{"formula": "LaSO", "sg": "Cmce", "case": "(110) surface, 8.0 Å film", "xc": "LDA", "electron affinity [eV]": 2.05}
{"formula": "Sc4CoNi3", "sg": "#123", "case": "(110) surface, film thickness 4.4 Å", "xc": "HSE06", "remark": "doubtful: it includes the strain energy of another functional's geometry", "surface energy [J/m2]": 1.51}
{"formula": "YHfIr2", "sg": "#123", "case": "(110) surface, film thickness 6.8 Å", "xc": "r²SCAN", "mean distance to the nearest neighbour [Å]": 2.785, "distance between the film's outermost nuclei [Å]": 5.068, "shortest distance between two atoms [Å]": 2.655}
{"formula": "Ca2PbBr6", "sg": "#12", "case": "2D sheet, number of layers: 2", "xc": "rVV10", "electron effective mass [m_e]": 0.74}
{"formula": "La6CuSe5", "sg": "#12", "xc": "PBEsol", "remark": "without LO-TO splitting", "highest zone-center phonon [cm-1]": 182}
{"formula": "VCrPd6", "sg": "#123", "xc": "HSE06", "density of states within about 0.4 eV of the Fermi level [states/eV per atom]": 0.515, "spin polarisation near the Fermi level [%]": 20.77, "largest spin moment on one atom [μB]": 3.584}
{"formula": "Ga4Al2PSb5", "sg": "P3m1", "case": "Mg substituting for Ga (site 4 of 4), 1 in 12", "xc": "PET-OMat-S (machine-learned potential)", "substitution energy [eV]": 0.22}
{"formula": "ordered Ge2.5Si1.5C", "sg": "#44", "xc": "PBEsol", "volume [Å³/atom]": 16.9}
{"formula": "CoNi2", "sg": "#164", "case": "(0001) surface, film thickness 18.0 Å", "xc": "r2SCAN-L", "density of states within about 0.2 eV of the Fermi level [states/eV per atom]": 1.115, "spin polarisation near the Fermi level [%]": -73.36, "largest spin moment on one atom [μB]": 1.783}
{"formula": "NiAgCu2Al6", "sg": "#156", "case": "(11-20) surface, film thickness 6.2 Å", "xc": "HSE06", "remark": "doubtful", "density of states within about 0.2 eV of the Fermi level [states/eV per atom]": 0.302}
{"formula": "B2 VRu", "case": "Ag_V, substitution level 1/16", "xc": "r²SCAN", "substitution energy [eV]": 0.83}
{"formula": "chalcopyrite zinc silicon phosphide", "sg": "#122", "case": "Br_P, substitution level 1/16", "xc": "SCAN", "remark": "doubtful: it includes the strain energy of another functional's geometry", "substitution energy [eV]": 2.28}